First-principles data

GaInAg2Se4 (I-4) was studied in HSE06 hybrid DFT, where its energy of formation equals -0.57 eV/atom.